## Cu₃Mg₂S₄Te (R3m), +3% uniaxial strain along [0001]
rVV10 results
calculated band gap: 0.00 eV